DFT results

When Zn2Te3O8 (space group C2/c) is calculated with DFT-PBEsol, the shortest interatomic distance d_min is 1.901 Å. We ran DFT (LDA) on HfTi5N6 (space group C2/m) and found that its shortest interatomic distance d_min is 2.062 Å. When NaHfGa8 (space group C2/m) is calculated with DFT-PBEsol, the shortest interatomic distance d_min is 2.621 Å. When TaVO5 (space group P21/m) is calculated with DFT-PBE, the shortest interatomic distance d_min is 1.597 Å. When FeNiB2 (space group P21/m) is calculated with DFT-PBEsol, the shortest interatomic distance d_min is 1.795 Å. When Mo2CoS4 (space group C2/m) is calculated with DFT-PBE, the shortest interatomic distance d_min is 2.307 Å. When In3GaSb4 (space group Cm) is calculated with DFT-PBE, the shortest interatomic distance d_min is 2.701 Å. We ran DFT-PBEsol on SiC (space group Cm) and found that its shortest interatomic distance d_min is 1.526 Å. We ran DFT-PBEsol on RbK5Cl6 (space group C2/m) and found that its shortest interatomic distance d_min is 3.070 Å. When Al4N3F3 (space group C2) is calculated with DFT-PBE, the shortest interatomic distance d_min is 1.853 Å. We ran DFT-PBEsol on RuCoGeSi (space group P21) and found that its shortest interatomic distance d_min is 2.332 Å. We ran DFT-PBE on a BiGaO3(001) slab (space group C2/m) (20.7 Å film) (remark: doubtful) and found that its shortest interatomic distance d_min is 1.940 Å. When BaSeO3 (space group P21/m) is calculated with DFT-PBEsol, the shortest interatomic distance d_min is 1.719 Å. We ran DFT-PBE on beta-InGaO3 and found that its shortest interatomic distance d_min is 1.850 Å. When Mg3CdO4 (space group C2/m) is calculated with DFT-PBE, the shortest interatomic distance d_min is 2.091 Å. We ran DFT-PBEsol on Cr2TiS4 (space group C2/m) and found that its shortest interatomic distance d_min is 2.324 Å. We ran DFT-PBE on YTaO4 (space group P21) and found that its shortest interatomic distance d_min is 1.956 Å. We ran DFT-PBE on CaAl2C2 (space group P2/m) and found that its shortest interatomic distance d_min is 1.924 Å. When PdAu4 (space group C2/m) is calculated with DFT-PBEsol, the shortest interatomic distance d_min is 2.819 Å. When a NaCl-type LiH(110) slab (18.3 Å film) is calculated with DFT-PBEsol (remark: doubtful), the shortest interatomic distance d_min is 1.897 Å. We ran DFT (LDA) on GaB2N2As (space group Cm) and found that its shortest interatomic distance d_min is 1.553 Å. When TaTiAl8 (space group P2/m) is calculated with DFT-PBE, the shortest interatomic distance d_min is 2.771 Å. When In2AlAs3 (space group Cc) is calculated with DFT-PBE, the shortest interatomic distance d_min is 2.484 Å. When MgZnO2 (space group Cm) is calculated with DFT (LDA), the shortest interatomic distance d_min is 1.942 Å. We ran DFT-PBEsol on TaNbO5 (space group P21/m) and found that its shortest interatomic distance d_min is 1.797 Å. We ran DFT-PBEsol on NbVC (space group P21/m) and found that its shortest interatomic distance d_min is 2.037 Å. When η2-AlCu is calculated with DFT (LDA), the shortest interatomic distance d_min is 2.349 Å. When NbCr3C4 (space group C2/m) is calculated with DFT-PBE, the shortest interatomic distance d_min is 1.933 Å. When Sn3Ge3SeS2Te3 (space group Cm) is calculated with DFT-PBEsol, the shortest interatomic distance d_min is 2.735 Å. When WMoSi4 (space group C2/m) is calculated with DFT-PBE, the shortest interatomic distance d_min is 2.605 Å. When Pb5Se3Te2 (space group C2/m) is calculated with DFT-PBE, the shortest interatomic distance d_min is 3.098 Å. When BiSb (space group P21/m) is calculated with DFT-PBE, the shortest interatomic distance d_min is 2.961 Å.